Simulation summary

Ga1 N1, Zn$_{Ga}$, overall spin moment 1 μB when the defect charge is 0, 0 μB when it is -1 | HISS (remark: from an extrapolated curve; such values missed their lab check) | lattice relaxation energy in charge state 0, starting from the relaxed structure of charge state -1 0.61 eV | S (q = 0, from the q = -1 geometry) 19
α-quartz SiO$_{2}$, Se$_{O}$, μ$_{tot}$(q = -1) = 1 μB, μ$_{tot}$(q = -2) = 0 μB, q = -2 in a metastable atomic configuration | r²SCAN (remark: one charge is never the lowest (negative U); it has rearranged away from the named sites; one charge would lose its carrier to a band; from an extrapolated curve; such values missed their lab check) | lattice relaxation energy in charge state -2, starting from the relaxed structure of charge state -1 1.62 eV
baddeleyite-type HfO$_{2}$, C$_{i}$, μ$_{tot}$(q = -3) = 1 μB, μ$_{tot}$(q = -4) = 0 μB, q = -3 in a metastable atomic configuration | HISS (remark: one charge is never the lowest (negative U); the same atoms are lower as another defect; an unsure charge correction; such values missed their lab check) | lattice relaxation energy in charge state -3, starting from the relaxed structure of charge state -4 1.30 eV | S (q = -3, from the q = -4 geometry) 47 | effective phonon frequency ħΩ for charge state -3 in the -3/-4 configuration coordinate diagram 24 meV | lattice relaxation energy in charge state -4, starting from the relaxed structure of charge state -3 1.42 eV | S (q = -4, from the q = -3 geometry) 48 | effective phonon frequency ħΩ for charge state -4 in the -3/-4 configuration coordinate diagram 25 meV
diamond cubic Si in Fd-3m, Rh on Si's site, net spin 1 μB at charge 0 and 0 μB at charge -1 | r²SCAN (remark: such values missed their lab check) | lattice relaxation energy in charge state 0, starting from the relaxed structure of charge state -1 0.16 eV | S (q = 0, from the q = -1 geometry) 9.9 | effective phonon frequency ħΩ for charge state 0 in the 0/-1 configuration coordinate diagram 17 meV | lattice relaxation energy in charge state -1, starting from the relaxed structure of charge state 0 0.15 eV | S (q = -1, from the q = 0 geometry) 8.8 | effective phonon frequency ħΩ for charge state -1 in the 0/-1 configuration coordinate diagram 17 meV
Ge, interstitial vanadium, overall spin moment 3 μB when the defect charge is +2, 4 μB when it is +1 | r²SCAN (remark: such values missed their lab check) | lattice relaxation energy in charge state +2, starting from the relaxed structure of charge state +1 0.01 eV | S (q = +2, from the q = +1 geometry) 0.79 | effective phonon frequency ħΩ for charge state +2 in the +2/+1 configuration coordinate diagram 17 meV | lattice relaxation energy in charge state +1, starting from the relaxed structure of charge state +2 0.01 eV | S (q = +1, from the q = +2 geometry) 0.75 | effective phonon frequency ħΩ for charge state +1 in the +2/+1 configuration coordinate diagram 17 meV
β-Si$_{3}$N$_{4}$ in P6$_{3}$/m, O$_{i}$, μ$_{tot}$(q = +1) = 1 μB, μ$_{tot}$(q = 0) = 0 μB, q = 0 in a metastable atomic configuration | HSE06 (remark: such values missed their lab check) | lattice relaxation energy in charge state +1, starting from the relaxed structure of charge state 0 0.92 eV | S (q = +1, from the q = 0 geometry) 13 | effective phonon frequency ħΩ for charge state +1 in the +1/0 configuration coordinate diagram 61 meV | lattice relaxation energy in charge state 0, starting from the relaxed structure of charge state +1 1.11 eV | S (q = 0, from the q = +1 geometry) 15 | effective phonon frequency ħΩ for charge state 0 in the +1/0 configuration coordinate diagram 67 meV
4H-SiC in P6$_{3}$mc, vanadium-for-Si substitution, at the k site of Si, total magnetic moment 0 μ_B for q = +1 and 1 μ_B for q = 0 | DD-r2SCAN (remark: such values missed their lab check) | lattice relaxation energy in charge state +1, starting from the relaxed structure of charge state 0 0.36 eV | S (q = +1, from the q = 0 geometry) 4.1 | effective phonon frequency ħΩ for charge state +1 in the +1/0 configuration coordinate diagram 80 meV | lattice relaxation energy in charge state 0, starting from the relaxed structure of charge state +1 0.36 eV | S (q = 0, from the q = +1 geometry) 4.2 | effective phonon frequency ħΩ for charge state 0 in the +1/0 configuration coordinate diagram 79 meV
Ga1 In1 O4 Zn1 in P2/m, Ga$_{i}$, ordered cation arrangement, net magnetization 1 μB (q = +2), 0 μB (q = +1), local-minimum rather than ground-state structure for q = +2 | DD-r2SCAN (remark: one charge is never the lowest (negative U); the same atoms are lower as another defect; such values missed their lab check) | lattice relaxation energy in charge state +2, starting from the relaxed structure of charge state +1 0.97 eV | S (q = +2, from the q = +1 geometry) 19 | effective phonon frequency ħΩ for charge state +2 in the +2/+1 configuration coordinate diagram 46 meV | lattice relaxation energy in charge state +1, starting from the relaxed structure of charge state +2 0.76 eV | S (q = +1, from the q = +2 geometry) 15 | effective phonon frequency ħΩ for charge state +1 in the +2/+1 configuration coordinate diagram 43 meV
cubic BAs in F$\bar{4}$3m, V$_{B}$, overall spin moment 1 μB when the defect charge is -2, 0 μB when it is -3 | HISS (remark: such values missed their lab check) | lattice relaxation energy in charge state -2, starting from the relaxed structure of charge state -3 0.14 eV | S (q = -2, from the q = -3 geometry) 5.3 | effective phonon frequency ħΩ for charge state -2 in the -2/-3 configuration coordinate diagram 26 meV | lattice relaxation energy in charge state -3, starting from the relaxed structure of charge state -2 0.13 eV | S (q = -3, from the q = -2 geometry) 5.1 | effective phonon frequency ħΩ for charge state -3 in the -2/-3 configuration coordinate diagram 26 meV
Al1 N1, H$_{i}$, μ$_{tot}$(q = +1) = 0 μB, μ$_{tot}$(q = 0) = 1 μB, q = 0 in a metastable atomic configuration | HSE06 (remark: one charge is never the lowest (negative U); such values missed their lab check) | lattice relaxation energy in charge state +1, starting from the relaxed structure of charge state 0 1.74 eV | S (q = +1, from the q = 0 geometry) 33 | effective phonon frequency ħΩ for charge state +1 in the +1/0 configuration coordinate diagram 49 meV | effective phonon frequency ħΩ for charge state 0 in the +1/0 configuration coordinate diagram 39 meV | emission bandwidth at 0 K for hole capture by a center of charge 0 0.68 eV
alpha-Al2O3 in R-3c, interstitial Co, net spin 0 μB at charge -1 and 1 μB at charge -2 | r²SCAN (remark: a lower electronic state was found; one charge would lose its carrier to a band; such values missed their lab check) | lattice relaxation energy in charge state -1, starting from the relaxed structure of charge state -2 3.35 eV
As1 Ga1, V$_{Ga}$, overall spin moment 3 μB when the defect charge is 0, 2 μB when it is -1 | HSE06 (remark: the spin is unsure; such values missed their lab check) | lattice relaxation energy in charge state 0, starting from the relaxed structure of charge state -1 0.18 eV | S (q = 0, from the q = -1 geometry) 15 | effective phonon frequency ħΩ for charge state 0 in the 0/-1 configuration coordinate diagram 11 meV | lattice relaxation energy in charge state -1, starting from the relaxed structure of charge state 0 0.28 eV | S (q = -1, from the q = 0 geometry) 20 | effective phonon frequency ħΩ for charge state -1 in the 0/-1 configuration coordinate diagram 14 meV
diamond (C), Ni$_{C}$, overall spin moment 0 μB when the defect charge is +2, 1 μB when it is +1 | r²SCAN (remark: such values missed their lab check) | lattice relaxation energy in charge state +2, starting from the relaxed structure of charge state +1 0.21 eV | S (q = +2, from the q = +1 geometry) 4.6 | effective phonon frequency ħΩ for charge state +2 in the +2/+1 configuration coordinate diagram 46 meV | lattice relaxation energy in charge state +1, starting from the relaxed structure of charge state +2 0.19 eV | S (q = +1, from the q = +2 geometry) 4.2 | effective phonon frequency ħΩ for charge state +1 in the +2/+1 configuration coordinate diagram 46 meV
monoclinic ZrO$_{2}$ in P2$_{1}$/c, Re$_{Zr}$, overall spin moment 3 μB when the defect charge is 0, 2 μB when it is -1 | HISS (remark: such values missed their lab check) | lattice relaxation energy in charge state 0, starting from the relaxed structure of charge state -1 0.91 eV | S (q = 0, from the q = -1 geometry) 14 | effective phonon frequency ħΩ for charge state 0 in the 0/-1 configuration coordinate diagram 58 meV | lattice relaxation energy in charge state -1, starting from the relaxed structure of charge state 0 0.86 eV | S (q = -1, from the q = 0 geometry) 14 | effective phonon frequency ħΩ for charge state -1 in the 0/-1 configuration coordinate diagram 55 meV